amorphous In-Ga oxide (In:Ga = 1:5), O atom (bonded to 2 In and 1 Ga; 3.68 Å from the defect) at an O vacancy holding one H (charge -1; as H on metal; the missing O was bonded to 1 In and 2 Ga; nearest metals Ga at 1.8 Å, In at 2.1 Å, Ga at 2.1 Å, Ga at 3.4 Å and Ga at 3.6 Å)
functional: r2SCAN
remark: such values missed their lab check; a learned potential made the glass; metals trap two of the electrons, and in HSE06 such forms are almost never as stable as charge +1
oxygen-17 quadrupolar coupling C_Q: 5.53 MHz
EFG asymmetry parameter η: 0.72

amorphous InGaZnO4 surface with 6.9 OH groups per square nanometer, reaction O-H* + Sn(OMe)4 → O-Sn(OMe)3* + MeOH (first ligand exchange), 1.16 nm² cell
functional: rev-vdW-DF2//r²SCAN+rVV10
remark: not checked against measurements; one patch of a glass that a learned potential made
reactant E_ad (negative for exothermic adsorption): -2.59 eV
E_rxn (non-interacting reactants to non-interacting products): -1.54 eV
E_rxn at the preferred site among those considered (non-interacting reactants to non-interacting products): -1.77 eV
net energy change for adsorption plus surface reaction, starting from separated reactants and excluding product desorption: -2.38 eV
volatile by-product desorption energy: 0.84 eV

a-In–Ga–Zn–O with cation ratio In:Ga:Zn = 1:1:2, O atom (bonded to 1 In and 2 Zn at 1.87 to 2.09 Å), defect-free, quenched sample 8
functional: r²SCAN with semicore states
remark: such values missed their lab check; a learned potential made the glass
oxygen-17 quadrupolar coupling C_Q: 4.97 MHz

amorphous phase of SrTiO3, reaction Sr-O + HF → Sr-F + H-O of one molecule with one Sr-O bond, at one 2.65 Å bond picked as typical, with the attacked Sr bonded to 7 O, and the leaving O to 1 Ti and 3 Sr at angles of 101°, 116° and 125° to the bond
functional: PBE0-D3(BJ) on r²SCAN+rVV10 geometries
remark: a learned potential made the glass; the molecule falls apart with no barrier
computed product-state energy gap of the cell at the Gamma point: 5.27 eV

model 2 of the amorphous SiO2/amorphous InGaZnO4 heterostructure, Ga atom (bonded to 3 O at 1.82 to 1.89 Å and 1 N at 1.91 Å; bonded to the added N; 4.1 Å into the amorphous InGaZnO4 from the interface) at an O vacancy with added N (charge -1; 2.2 Å into the amorphous InGaZnO4 from the interface) in a stack
functional: HSE06 ΔSCF
remark: atoms' shifts narrowly missed their lab check; one small model of the interface; includes a wider rearrangement of the stack
Ga 2p CLS vs. the same atom with the defect absent: -0.49 eV

stibnite Sb2S3 in Pnma, No. 62, point defect Ge_S, on the 4c site with 3 Sb neighbours at a mean 2.75 Å
functional: r²SCAN+rVV10 with HSE06 band edges
remark: such peaks were too low in GaN
PL peak position for radiative hole capture by the -2 charge state: 0.67 eV

HfO2 in Pca21, No. 29, F_O–C_O complex, charge 0, spin 1/2, on the O site with 3 Hf at a mean 2.10 Å and the O site with 4 Hf at a mean 2.18 Å, about C1 symmetry, nucleus: O with 4 Hf at 2.14 to 2.25 Å, 2.53 Å from the atom with the most spin
functional: PBEsol on HSE06 geometries
remark: this charge is never the stable one; the electron may be partly the host's own
isotropic hyperfine interaction with the oxygen-17 nucleus: -23.9 MHz
electron–nuclear dipolar coupling constant T for ¹⁷O (A∥ = A_iso + 2T): -10.8 MHz
integrated spin magnetization in the atom's Voronoi volume: 0.073 electrons

amorphous ternary oxide containing gallium and zinc in a mole ratio of 5 to 1, Ga atom (bonded to 6 O at 1.91 to 2.10 Å), defect-free, quenched sample 3
functional: LAK on r²SCAN geometries
remark: such values missed their lab check; a learned potential made the glass
quadrupole interaction constant C_Q of the ⁷¹Ga nucleus: 17.1 MHz